amorphous InGaZnO4 of low density (5.53 g/cm³), Zn atom (bonded to 4 O; 3.55 Å from the defect) at an O vacancy (charge +2; the missing O was bonded to 2 In, 1 Ga and 1 Zn; nearest metals Zn at 2.2 Å, In at 2.5 Å, In at 2.6 Å, Ga at 3.0 Å and Ga at 3.3 Å) | r²SCAN (remark: such values missed their lab check; a learned potential made the glass; includes a lasting rearrangement of the glass) | electric quadrupole interaction constant C_Q(⁶⁷Zn): 20.2 MHz | electric field gradient asymmetry parameter: 0.80
amorphous In-Ga-Zn oxide (In:Ga:Zn = 1:3:6), Zn atom (bonded to 4 O; 3.39 Å from the defect) at an O vacancy (charge 0; the missing O was bonded to 2 Ga and 2 Zn; nearest metals Ga at 1.4 Å, Ga at 1.6 Å, Zn at 2.1 Å, Zn at 2.5 Å and Zn at 3.3 Å) | HSE06 on r²SCAN geometries (remark: such values missed their lab check; a learned potential made the glass) | electric quadrupole interaction constant C_Q(⁶⁷Zn): 25.2 MHz
a-In–Ga–Zn–O with cation ratio In:Ga:Zn = 1:3:2, Zn atom (bonded to 4 O; 2.23 Å from the defect) at interstitial H (charge -1; as a hydroxyl; nearest metals Zn at 2.2 Å, Ga at 2.5 Å, Ga at 2.7 Å, In at 2.8 Å and Ga at 3.0 Å) | HSE06 on r²SCAN geometries (remark: such values missed their lab check; a learned potential made the glass; it may ionize in a larger cell; metals trap two of the electrons, and in HSE06 such forms are almost never as stable as charge +1; includes a lasting rearrangement of the glass) | electric quadrupole interaction constant C_Q(⁶⁷Zn): 28.9 MHz
a-In–Ga–Zn–O with cation ratio In:Ga:Zn = 1:1:4, Zn atom (bonded to 4 O at 1.95 to 2.09 Å), sample 4, generated by quenching, no defect introduced | r²SCAN with semicore states (remark: such values missed their lab check; a learned potential made the glass) | electric quadrupole interaction constant C_Q(⁶⁷Zn): -19.0 MHz
amorphous indium-zinc oxide (1:5 In:Zn), Zn atom (bonded to 4 O; 3.73 Å from the defect) at an O vacancy holding two H (charge 0; as two H on metals; the missing O was bonded to 3 In; nearest metals In at 2.0 Å, In at 2.3 Å, In at 2.8 Å, Zn at 3.5 Å and Zn at 3.6 Å) | r²SCAN (remark: such values missed their lab check; a learned potential made the glass) | electric quadrupole interaction constant C_Q(⁶⁷Zn): -17.2 MHz | electric field gradient asymmetry parameter: 0.42
a-In–Ga–Zn–O with cation ratio In:Ga:Zn = 2:2:1, Zn atom (bonded to 3 O; 3.44 Å from the defect) at interstitial H (charge -1; as H on metal; nearest metals In at 1.8 Å, In at 2.1 Å, Ga at 3.3 Å, Zn at 3.4 Å and In at 3.6 Å) | LAK on r²SCAN geometries (remark: such values missed their lab check; a learned potential made the glass; usually not the lowest form at this charge) | electric quadrupole interaction constant C_Q(⁶⁷Zn): 39.0 MHz
a-In–Ga–Zn–O with cation ratio In:Ga:Zn = 1:1:2, Zn atom (bonded to 4 O; 3.57 Å from the defect) at interstitial H (charge -1; as a hydroxyl; nearest metals Zn at 2.4 Å, Zn at 2.5 Å, In at 2.7 Å, Zn at 2.8 Å and Zn at 3.3 Å) | HSE06 on r²SCAN geometries (remark: such values missed their lab check; a learned potential made the glass; metals trap two of the electrons, and in HSE06 such forms are almost never as stable as charge +1; includes a lasting rearrangement of the glass) | electric quadrupole interaction constant C_Q(⁶⁷Zn): 18.2 MHz
amorphous gallium-zinc oxide (1:1 Ga:Zn), Zn atom (bonded to 5 O; to 4 O without the defect; 2.50 Å from the defect) at interstitial H (charge -1; as a hydroxyl; nearest metals Ga at 2.3 Å, Zn at 2.5 Å, Zn at 2.8 Å, Zn at 2.9 Å and Zn at 3.0 Å) | HSE06 on r²SCAN geometries (remark: such values missed their lab check; a learned potential made the glass; metals trap two of the electrons, and in HSE06 such forms are almost never as stable as charge +1; includes a lasting rearrangement of the glass) | electric quadrupole interaction constant C_Q(⁶⁷Zn): -11.3 MHz